First-principles data

| formula | case | functional | remark | result |
|---|---|---|---|---|
| P-4m2 phase of Si3Ge with tin substituted for 3.12% of its germanium atoms (3.8×10²⁰ dopants per cm³) | periodically doped ordered alloy, neutral impurities, r2SCAN cell parameters from before doping, excluding SOC | TASK on r2SCAN geometries | not checked against measurements | conduction band velocity renormalization v/v_undoped at the nominal Fermi level for one electron per dopant (corrected for Brillouin-zone folding) 1; Bloch character of the unfolded conduction band at the filling level for one electron per dopant atom 100 %; Sn character of the conduction band at the Fermi level corresponding to one electron per dopant 1.3 %; percentage contribution of the replaced atom to the undoped conduction band, at the level it would fill to if each dopant gave one electron 1.3 % |
| β-Ga2O3 (C2/m) with Sb on 1.67% of the Ga sites (6.3×10²⁰ cm⁻³) | periodic array of neutral dopants, site beside 6 O, at the undoped r2SCAN lattice, site symmetry m, no spin-orbit coupling | TASK on r2SCAN geometries | not checked against measurements; another form is close in energy, and other methods may prefer it | conduction band velocity renormalization v/v_undoped at the nominal Fermi level for one electron per dopant (corrected for Brillouin-zone folding) 0.96; Bloch character of the unfolded conduction band at the filling level for one electron per dopant atom 90 %; Sb character of the conduction band at the Fermi level corresponding to one electron per dopant 1.4 %; percentage contribution of the replaced atom to the undoped conduction band, at the level it would fill to if each dopant gave one electron 0.9 % |
| InAs (F-43m) with Te on 1.56% of the As sites (2.8×10²⁰ cm⁻³) | periodic array of neutral dopants, at the undoped r2SCAN+rVV10 lattice, no spin-orbit coupling | r²SCAN | not checked against measurements | ratio of doped to pristine band group velocity at the Fermi level, with supercell folding corrected for 1; spectral weight of the unfolded band at the Fermi surface 99 %; Te character of the band at the Fermi surface 0.8 %; projected weight of the undoped band on the atom to be replaced, at the Fermi surface 0.6 % |
| Ge-substituted 4H-SiC (P63mc, 6.25% of Si atoms replaced, dopant density 3.0×10²¹ cm⁻³) | charge-neutral periodic doping, hexagonal site bonded to 4 carbon atoms, cell fixed to the undoped r2SCAN lattice, dopant site symmetry 3m, no spin-orbit interaction | HSE06 on r2SCAN geometries | not checked against measurements; another form is close in energy, and other methods may prefer it | conduction band velocity renormalization v/v_undoped at the nominal Fermi level for one electron per dopant (corrected for Brillouin-zone folding) 0.98; Bloch character of the unfolded conduction band at the filling level for one electron per dopant atom 98 %; Ge character of the conduction band at the Fermi level corresponding to one electron per dopant 2.9 %; percentage contribution of the replaced atom to the undoped conduction band, at the level it would fill to if each dopant gave one electron 4.5 % |
| crystalline silicon (Fd-3m) doped to 1.5×10²¹ cm⁻³ with substitutional tin (3.12 atomic percent) | periodically doped with neutral impurities, r2SCAN cell parameters from before doping, excluding SOC | HSE06 on r2SCAN geometries | not checked against measurements | conduction band velocity renormalization v/v_undoped at the nominal Fermi level for one electron per dopant (corrected for Brillouin-zone folding) 1.01; Bloch character of the unfolded conduction band at the filling level for one electron per dopant atom 98 %; Sn character of the conduction band at the Fermi level corresponding to one electron per dopant 4.6 %; percentage contribution of the replaced atom to the undoped conduction band, at the level it would fill to if each dopant gave one electron 3.1 % |
| SiGe (F-43m) with 6.25% of the Ge atoms replaced by Bi (1.5×10²¹ cm⁻³) | periodically doped ordered alloy, neutral impurities, r2SCAN cell parameters from before doping, excluding SOC | HSE06 on r2SCAN geometries | not checked against measurements | ratio of doped to pristine band group velocity at the Fermi level, with supercell folding corrected for 1.03; spectral weight of the unfolded band at the Fermi surface 82 %; Bi character of the band at the Fermi surface 9.6 %; projected weight of the undoped band on the atom to be replaced, at the Fermi surface 3.3 % |
| InGaZnO4 (R3m) with S on 6.25% of the O sites (3.1×10²¹ cm⁻³) | crystal with Ga and Zn in separate layers, periodic array of neutral dopants, site beside 1 Ga and 3 Zn, at the undoped r2SCAN lattice, site symmetry 3m, no spin-orbit coupling | TASK on r2SCAN geometries | not checked against measurements; another form is close in energy, and other methods may prefer it | conduction band velocity renormalization v/v_undoped at the nominal Fermi level for one electron per dopant (corrected for Brillouin-zone folding) 1; Bloch character of the unfolded conduction band at the filling level for one electron per dopant atom 91 %; S character of the conduction band at the Fermi level corresponding to one electron per dopant 2.4 %; percentage contribution of the replaced atom to the undoped conduction band, at the level it would fill to if each dopant gave one electron 2.4 % |
| R3m-phase InGaZnO4 doped on the Zn site at La/(La + Zn) = 25 at.% (3.1×10²¹ La atoms/cm³) | crystalline, separate Ga and Zn layers, periodic dopants (q = 0), undoped r2SCAN cell, w/o SOC | r²SCAN | not checked against measurements | ratio of doped to pristine band group velocity at the Fermi level, with supercell folding corrected for 0.98; spectral weight of the unfolded band at the Fermi surface 84 %; La character of the band at the Fermi surface 4.8 %; projected weight of the undoped band on the atom to be replaced, at the Fermi surface 1.9 % |
| Si3Ge (P-4m2) with As on 12.5% of the Ge sites (1.5×10²¹ cm⁻³) | ordered alloy, periodic array of neutral dopants, at the undoped r2SCAN lattice, no spin-orbit coupling | HSE06 on r2SCAN geometries | not checked against measurements | ratio of doped to pristine band group velocity at the Fermi level, with supercell folding corrected for 1.02; spectral weight of the unfolded band at the Fermi surface 94 %; As character of the band at the Fermi surface 7.7 %; projected weight of the undoped band on the atom to be replaced, at the Fermi surface 4.4 % |
| 3C-SiC (F-43m) with In on 3.7% of the C sites (1.8×10²¹ cm⁻³) | periodic array of neutral dopants, at the undoped r2SCAN lattice, no spin-orbit coupling | LAK on r2SCAN geometries | not checked against measurements | band velocity relative to the undoped band's (corrected for the array's band folding, valence band, at the level that one hole per dopant would reach) 0.66; surviving spectral weight of the unfolded band (VB, at the energy for 1 hole/dopant) 66 %; share of the band on In (valence band, at the level that one hole per dopant would reach) 1.9 %; share of the band on the replaced atom before doping (valence band, at the level that one hole per dopant would reach) 2.7 % |
| Si-site-doped SiGe (F-43m) with 2.2×10²⁰ Sb atoms per cm³ (0.926% of that sublattice) | periodically doped ordered alloy, neutral impurities, r2SCAN cell parameters from before doping, excluding SOC | r²SCAN | not checked against measurements | ratio of doped to pristine band group velocity at the Fermi level, with supercell folding corrected for 0.98; spectral weight of the unfolded band at the Fermi surface 97 %; Sb character of the band at the Fermi surface 2.4 %; projected weight of the undoped band on the atom to be replaced, at the Fermi surface 0.4 % |
| GaAs (F-43m) with 6.25% of the Ga atoms replaced by Zn (1.4×10²¹ cm⁻³) | periodically doped with neutral impurities, r2SCAN cell parameters from before doping, excluding SOC | LAK on r2SCAN geometries | not checked against measurements | ratio of doped to pristine band group velocity at the Fermi level, with supercell folding corrected for 0.99; spectral weight of the unfolded band at the Fermi surface 88 %; Zn character of the band at the Fermi surface 4.7 %; projected weight of the undoped band on the atom to be replaced, at the Fermi surface 1.8 % |
| P-4m2 phase of Si3Ge with tin substituted for 6.25% of its germanium atoms (7.5×10²⁰ dopants per cm³) | periodically doped ordered alloy, neutral impurities, r2SCAN cell parameters from before doping, excluding SOC | TASK on r2SCAN geometries | not checked against measurements | conduction band velocity renormalization v/v_undoped at the nominal Fermi level for one electron per dopant (corrected for Brillouin-zone folding) 1; Bloch character of the unfolded conduction band at the filling level for one electron per dopant atom 99 %; Sn character of the conduction band at the Fermi level corresponding to one electron per dopant 1.6 %; percentage contribution of the replaced atom to the undoped conduction band, at the level it would fill to if each dopant gave one electron 1.6 % |
| germanium (space group Fd-3m) substitutionally doped with indium to 3.4×10²⁰ atoms/cm³ (0.781 atomic percent) | neutral dopants arranged periodically, fixed undoped r2SCAN cell, without spin-orbit interaction, E_c evaluated at L | r²SCAN | not checked against measurements | ratio of doped to pristine band group velocity at the Fermi level, with supercell folding corrected for 0.98; spectral weight of the unfolded band at the Fermi surface 90 %; In character of the band at the Fermi surface 3.1 %; projected weight of the undoped band on the atom to be replaced, at the Fermi surface 0.8 % |
| silicon (space group Fd-3m) substitutionally doped with carbon to 2.3×10²⁰ atoms/cm³ (0.463 atomic percent) | periodically doped with neutral impurities, r2SCAN cell parameters from before doping, excluding SOC | LAK on r2SCAN geometries | not checked against measurements | conduction band velocity renormalization v/v_undoped at the nominal Fermi level for one electron per dopant (corrected for Brillouin-zone folding) 0.98; Bloch character of the unfolded conduction band at the filling level for one electron per dopant atom 97 %; C character of the conduction band at the Fermi level corresponding to one electron per dopant 0.9 %; percentage contribution of the replaced atom to the undoped conduction band, at the level it would fill to if each dopant gave one electron 0.5 % |
| heavily hydrogen-doped In2O3 (Ia-3) with 4.17% oxygen-site substitution (1.9×10²¹ cm⁻³) | periodically doped with neutral impurities, r2SCAN cell parameters from before doping, excluding SOC | r²SCAN | not checked against measurements | ratio of doped to pristine band group velocity at the Fermi level, with supercell folding corrected for 0.83; spectral weight of the unfolded band at the Fermi surface 82 %; H character of the band at the Fermi surface 1.0 %; projected weight of the undoped band on the atom to be replaced, at the Fermi surface 1.9 % |
| heavily fluorine-doped ZnO (P63mc, 6.25% of the oxygen replaced, 2.6×10²¹ dopant atoms/cm³) | periodically doped with neutral impurities, r2SCAN cell parameters from before doping, excluding SOC | r²SCAN | not checked against measurements | ratio of doped to pristine band group velocity at the Fermi level, with supercell folding corrected for 0.98; spectral weight of the unfolded band at the Fermi surface 96 %; F character of the band at the Fermi surface 2.6 %; projected weight of the undoped band on the atom to be replaced, at the Fermi surface 3.7 % |
| β-Ga2O3 (C2/m) with 8.33% W occupancy of the Ga sublattice (N_W = 3.2×10²¹ cm⁻³) | ordered array of neutral impurities, 6 nearest-neighbor O, pure host's r2SCAN lattice, local symmetry C_s, spin-orbit coupling neglected | r²SCAN | not checked against measurements; dopant states pin the Fermi level, so the carrier count is an estimate | conduction band velocity renormalization v/v_undoped at the nominal Fermi level for one electron per dopant (corrected for Brillouin-zone folding) 0.94; Bloch character of the unfolded conduction band at the filling level for one electron per dopant atom 92 %; W character of the conduction band at the Fermi level corresponding to one electron per dopant 3.8 %; percentage contribution of the replaced atom to the undoped conduction band, at the level it would fill to if each dopant gave one electron 4.0 % |
| InGaZnO4 (R3m) with [Sn_Ga] = 4.9×10²⁰ cm⁻³ (4% of all Ga sites) | crystalline, separate Ga and Zn layers, periodic dopants (q = 0), undoped r2SCAN cell, w/o SOC | r²SCAN | not checked against measurements | ratio of doped to pristine band group velocity at the Fermi level, with supercell folding corrected for 1; spectral weight of the unfolded band at the Fermi surface 95 %; Sn character of the band at the Fermi surface 3.1 %; projected weight of the undoped band on the atom to be replaced, at the Fermi surface 0.6 % |
| WS2 (2H polytype, P63/mmc) containing 7.7×10²⁰ Nb atoms per cm³ on 4.17% of its W lattice sites | bulk layered compound, periodic impurities in the neutral charge state, lattice vectors from r2SCAN+rVV10 before doping, SOC off | r2SCAN on r2SCAN+rVV10 geometries | not checked against measurements | ratio of doped to pristine band group velocity at the Fermi level, with supercell folding corrected for 0.98; spectral weight of the unfolded band at the Fermi surface 90 %; Nb character of the band at the Fermi surface 6.4 %; projected weight of the undoped band on the atom to be replaced, at the Fermi surface 2.8 % |
| C-substituted Si3Ge (P-4m2, 4.17% of the Si sublattice, dopant concentration 1.5×10²¹ cm⁻³) | ordered alloy, periodic array of neutral dopants, site beside 4 Si, at the undoped r2SCAN lattice, site symmetry -42m, no spin-orbit coupling | LAK on r2SCAN geometries | not checked against measurements; another form is close in energy, and other methods may prefer it | conduction band velocity renormalization v/v_undoped at the nominal Fermi level for one electron per dopant (corrected for Brillouin-zone folding) 0.94; Bloch character of the unfolded conduction band at the filling level for one electron per dopant atom 89 %; C character of the conduction band at the Fermi level corresponding to one electron per dopant 2.3 %; percentage contribution of the replaced atom to the undoped conduction band, at the level it would fill to if each dopant gave one electron 2.1 % |
| 3C-SiC:Bi (F-43m, 1.56% of C sites, [Bi] = 7.6×10²⁰ cm⁻³) | periodically doped with neutral impurities, r2SCAN cell parameters from before doping, excluding SOC | r²SCAN | not checked against measurements | ratio of doped to pristine band group velocity at the Fermi level, with supercell folding corrected for 1.02; spectral weight of the unfolded band at the Fermi surface 77 %; Bi character of the band at the Fermi surface 3.7 %; projected weight of the undoped band on the atom to be replaced, at the Fermi surface 0.4 % |
| heavily lanthanum-doped ZnO (P63mc, 6.25% of the zinc replaced, 2.6×10²¹ dopant atoms/cm³) | periodically doped with neutral impurities, r2SCAN cell parameters from before doping, excluding SOC | HSE06 on r2SCAN geometries | not checked against measurements | ratio of doped to pristine band group velocity at the Fermi level, with supercell folding corrected for 1.03; spectral weight of the unfolded band at the Fermi surface 86 %; La character of the band at the Fermi surface 4.0 %; projected weight of the undoped band on the atom to be replaced, at the Fermi surface 2.7 % |
| germanium (space group Fd-3m) substitutionally doped with antimony to 3.4×10²⁰ atoms/cm³ (0.781 atomic percent) | neutral dopants arranged periodically, fixed undoped r2SCAN cell, without spin-orbit interaction, E_c evaluated at L | r²SCAN | not checked against measurements | ratio of doped to pristine band group velocity at the Fermi level, with supercell folding corrected for 1; spectral weight of the unfolded band at the Fermi surface 99 %; Sb character of the band at the Fermi surface 2.0 %; projected weight of the undoped band on the atom to be replaced, at the Fermi surface 0.8 % |
| P-4m2 phase of Si3Ge with indium substituted for 2.08% of its silicon atoms (7.5×10²⁰ dopants per cm³) | ordered alloy, periodic array of neutral dopants, site beside 2 Si and 2 Ge, at the undoped r2SCAN lattice, site symmetry mm2, no spin-orbit coupling | HSE06 on r2SCAN geometries | not checked against measurements; another form is close in energy, and other methods may prefer it | ratio of doped to pristine band group velocity at the Fermi level, with supercell folding corrected for 0.97; spectral weight of the unfolded band at the Fermi surface 72 %; In character of the band at the Fermi surface 8.3 %; projected weight of the undoped band on the atom to be replaced, at the Fermi surface 1.4 % |
| heavily calcium-doped ZnO (P63mc, 6.25% of the zinc replaced, 2.6×10²¹ dopant atoms/cm³) | periodically doped with neutral impurities, r2SCAN cell parameters from before doping, excluding SOC | TASK on r2SCAN geometries | not checked against measurements | conduction band velocity renormalization v/v_undoped at the nominal Fermi level for one electron per dopant (corrected for Brillouin-zone folding) 1.01; Bloch character of the unfolded conduction band at the filling level for one electron per dopant atom 93 %; Ca character of the conduction band at the Fermi level corresponding to one electron per dopant 0.6 %; percentage contribution of the replaced atom to the undoped conduction band, at the level it would fill to if each dopant gave one electron 2.7 % |
| Te-substituted Si3Ge (P-4m2, 12.5% of the Ge sublattice, dopant concentration 1.5×10²¹ cm⁻³) | periodically doped ordered alloy, neutral impurities, r2SCAN cell parameters from before doping, excluding SOC | r²SCAN | not checked against measurements | ratio of doped to pristine band group velocity at the Fermi level, with supercell folding corrected for 0.93; spectral weight of the unfolded band at the Fermi surface 73 %; Te character of the band at the Fermi surface 14 %; projected weight of the undoped band on the atom to be replaced, at the Fermi surface 4.3 % |
| P-site-doped InP (F-43m) with 7.3×10²⁰ S atoms per cm³ (3.7% of that sublattice) | ordered neutral dopants, r2SCAN+rVV10 lattice parameters of the pristine host, spin-orbit coupling neglected | LAK on r2SCAN geometries | not checked against measurements | ratio of doped to pristine band group velocity at the Fermi level, with supercell folding corrected for 0.98; spectral weight of the unfolded band at the Fermi surface 95 %; S character of the band at the Fermi surface 4.6 %; projected weight of the undoped band on the atom to be replaced, at the Fermi surface 1.4 % |
| InGaZnO4 (R3m) with Be on 11.1% of the Zn sites (1.4×10²¹ cm⁻³) | crystal with Ga and Zn in separate layers, periodic array of neutral dopants, at the undoped r2SCAN lattice, no spin-orbit coupling | HSE06 on r2SCAN geometries | not checked against measurements | conduction band velocity renormalization v/v_undoped at the nominal Fermi level for one electron per dopant (corrected for Brillouin-zone folding) 0.99; Bloch character of the unfolded conduction band at the filling level for one electron per dopant atom 98 %; Be character of the conduction band at the Fermi level corresponding to one electron per dopant 0.4 %; percentage contribution of the replaced atom to the undoped conduction band, at the level it would fill to if each dopant gave one electron 0.9 % |
| 3C-SiC (F-43m) with P on 3.12% of the Si sites (1.5×10²¹ cm⁻³) | periodic array of neutral dopants, at the undoped r2SCAN lattice, no spin-orbit coupling | HSE06 on r2SCAN geometries | not checked against measurements | ratio of doped to pristine band group velocity at the Fermi level, with supercell folding corrected for 1; spectral weight of the unfolded band at the Fermi surface 98 %; P character of the band at the Fermi surface 5.2 %; projected weight of the undoped band on the atom to be replaced, at the Fermi surface 2.2 % |
| WS2 (2H polytype, P63/mmc) containing 3.7×10²⁰ V atoms per cm³ on 2% of its W lattice sites | bulk layered compound, periodic impurities in the neutral charge state, lattice vectors from r2SCAN+rVV10 before doping, SOC off | r2SCAN on r2SCAN+rVV10 geometries | not checked against measurements | ratio of doped to pristine band group velocity at the Fermi level, with supercell folding corrected for 0.97; spectral weight of the unfolded band at the Fermi surface 86 %; V character of the band at the Fermi surface 8.2 %; projected weight of the undoped band on the atom to be replaced, at the Fermi surface 1.3 % |
| SiGe (F-43m) with 6.25% of the Ge atoms replaced by B (1.5×10²¹ cm⁻³) | periodically doped ordered alloy, neutral impurities, r2SCAN cell parameters from before doping, excluding SOC | LAK on r2SCAN geometries | not checked against measurements | ratio of doped to pristine band group velocity at the Fermi level, with supercell folding corrected for 0.98; spectral weight of the unfolded band at the Fermi surface 97 %; B character of the band at the Fermi surface 2.7 %; projected weight of the undoped band on the atom to be replaced, at the Fermi surface 3.6 % |